Zn2Pt3Sr [P6/mmm] was studied in r2SCAN meta-GGA, where its formation energy per atom equals -0.8 eV per atom.